bare anatase TiO2(101), C atom (bonded to 3 H and Al; C-Al 1.97 Å) of intact adsorbed AlMe2Cl, coverage 0.86 per nm² by r2SCAN+rVV10 => shortest bond length C-H 1.09 Å, longest bond length C-H 1.10 Å, height above the adsorbate-free surface's top heavy atom 1.8 Å
Au [Fm-3m], one boron atom captured by a single vacancy by RPBE on rescaled r2SCAN geometries (remark: not checked against measurements) => log10 of the vacancies per host atom needed to trap half of the B (100 °C) -2.4, log10 of the vacancies per host atom needed to trap half of the B (400 °C) -1.6, log10 of the vacancies per host atom needed to trap half of the B (800 °C) -1.3
adsorbate-free (111) surface of CoSi2 with Si/Co/Si as its top three atomic layers, surface Co atom (bonded to 7 Si, and to W of the adsorbate; 0.4 Å below the adsorbate-free surface's top heavy atom) beside intact adsorbed WCl5, coverage 0.91 per nm² by PBEsol ΔSCF on r2SCAN+rVV10 geometries (remark: its lab check passed, but had no case like this; may be in another magnetic state; its calibration, in a metal, may not carry over; at best metastable, as a reacted form is lower) => core-level Co 2p3/2 binding energy (from the Fermi level, calibrated to one measured line) 778.73 eV
the gas-phase ligand exchange NiCl2 + In(CH3)3 → Ni(CH3)Cl + In(CH3)2Cl by ωB97X-D3(BJ) => Ni-Cl distance (reacting bond in the first reactant) 2.07 Å, Ni-Cl Mayer bond order (reacting bond in the first reactant) 1.15, Hirshfeld charge on the Ni in the first reactant 0.41 e, In-C distance (reacting bond in the second reactant) 2.15 Å, In-C Mayer bond order (reacting bond in the second reactant) 1.03, Hirshfeld charge on the In in the second reactant 0.60 e
reaction Ru(cymene)(chd)* → Ru(cyclo[CH2CHCHCHCHCH])(cymene)* + H* on Ru(0001) precovered with 5.0 O per nm², 1.59 nm² cell, chd: 1,3-cyclohexadiene, cymene: p-cymene by harmonic transition-state theory on r2SCAN+rVV10//rev-vdW-DF2 (remark: the same calculation in rev-vdW-DF2 missed its lab check on clean surfaces' barriers; may be too fast, as any rise to the separated fragments isn't counted) => log10 of the forward rate constant in s⁻¹ (200 °C) 5.7, log10 of the forward rate constant in s⁻¹ (300 °C) 7.0, log10 of the forward rate constant in s⁻¹ (400 °C) 8.0
In(CH3)3/ZrN(100) (clean surface), coverage 0.73 per nm², intact by r2SCAN+rVV10 (remark: this method missed its lab check; at best metastable, as a reacted form is lower in r2SCAN+rVV10) => adsorption energy (negative if bound) -1.89 eV
a shorted capacitor of wurtzite Al0.67Sc0.33N (0001) on Pt(111) and under Ti(0001), 8 cation planes thick, ordered alloy with zigzag chains of the rarer cation, fcc Pt and hcp Ti strained to fit the film, single domain by PBEsol with a finer k-mesh on r2SCAN+rVV10 geometries (remark: not checked against measurements; an electrode reconstructed; an interface reacted) => energy difference between the polarities (polarized up minus down) 2.35 J/m²
alpha-quartz SiO2 [P3221], gallium–zirconium defect pair (GaSi–ZrSi), net spin 2 μB at charge +1 and 1 μB at charge 0, in a metastable form at charge 0 by DFT (r2SCAN) (remark: it has rearranged away from the named sites; the same atoms are lower as another defect; one charge would lose its carrier to a band; from an extrapolated curve; such values missed their lab check) => relaxation energy (charge +1, from the geometry of charge 0) 1.67 eV
solid Al2(C6H15OSi)4H2 (C6H15OSi has SMILES CC(C)(C)[Si](C)(C)[O-]), molecular crystal, space group Pbcn, 4 formula units per primitive cell by rev-vdW-DF2 => density 1.066 g/cm³, shortest lattice constant 10.273 Å, middle lattice constant 15.940 Å, longest lattice constant 22.120 Å
beta-Si3N4 [P63/m], boron–oxygen defect pair (BSi–ON), on the N site with 3 Si neighbours at a mean 1.74 Å, net spin 1 μB at charge -1 and 0 μB at charge -2, in a metastable form at charge -1 by DD-r2SCAN (remark: one charge is never the lowest (negative U); the pair isn't bound at some charges; from an extrapolated curve; such barriers missed their lab check, and real ones can be far lower) => classical capture barrier from the configuration-coordinate curves (hole capture at charge -2) 1.88 eV
Al [Fm-3m], one argon atom captured by a single vacancy, vacancies in equilibrium, under 1 bar of Ar, if no compound forms by r2SCAN+rVV10 on rescaled r2SCAN geometries (remark: not checked against measurements) => log10 of the solubility in Ar atoms per host atom (100 °C) -77.9, log10 of the solubility in Ar atoms per host atom (400 °C) -46.1, log10 of the solubility in Ar atoms per host atom (800 °C) -31.2
bare (110) surface of RuAl, ordered monolayer of the phosphonic acid C8H19O3P (R-PO(OH)2 → RPO3* + H2, R = octyl) by r2SCAN+rVV10 on rev-vdW-DF2 geometries (remark: this kind of calculation missed its lab check; r2SCAN+rVV10's magnetism here may be an artefact; at one density or more, the molecules pull a cation off the surface, and may etch it) => packing density with the lowest energy per molecule (out of 3.19 and 3.99) 3.19 molecules/nm²
amorphous In-Ga-Zn-O (In:Ga:Zn = 3:1:1), In atom (bonded to 6 O at 2.08 to 2.39 Å), defect-free, quenched sample 8 by LAK on r2SCAN geometries (remark: such values missed their lab check, which had only other elements; a learned potential made the glass) => quadrupole coupling C_Q of ¹¹⁵In -224 MHz
the reaction Si3H8* + Cl* → SiH3SiH2SiH2* + HCl* on Si-terminated MnP-type RhSi(011) (axes b < a < c) precovered with 7.6 Cl per nm², 1.58 nm² cell by harmonic transition-state theory on RPBE//rev-vdW-DF2 (remark: an adsorbed state may be short-lived; the layer rearranges into a higher form than its reference, and a lower one may exist; may be too fast, as any rise to the separated fragments isn't counted) => log10 of the forward rate constant in s⁻¹ (200 °C, per site at unit coverages) -14.1, log10 of the forward rate constant in s⁻¹ (300 °C, per site at unit coverages) -9.8, log10 of the forward rate constant in s⁻¹ (400 °C, per site at unit coverages) -6.8
aqueous complexation of the [Ru(C2H4NO2)(H2O)4]⁺ cation by the C2H4NO2⁻ anion to produce [Ru(C2H4NO2)2(H2O)2] + 2 H2O, ligand, in any protonation state: glycinate by PBE0-D3(BJ)/SMD//B3LYP-D4 with no outer waters (remark: the same calculation in ωB97M-V/SMD missed its lab check; the method's mean absolute error on like measurements is 10.0 log units) => log10 of the binding constant at 25 °C 16.6
an N vacancy with added Cl near the interface of Al2O3 on Al0.25Ga0.75N(0001), 1.5 Å into the Al0.25Ga0.75N from interface 1, the Ga face, (0001), of Al0.25Ga0.75N against Al2O3 by hybrid DFT (HSE06) (remark: one site in one model) => net spin moment (charge state +1) 1 μB, length of the Cl atom's shortest bond, to Al (charge state +1) 2.313 Å, intrinsic atomic orbital (IAO) charge of the Cl atom (charge state +1) 0.03 e, largest Hirshfeld spin of one atom, on Ga (charge state +1) 0.39 μB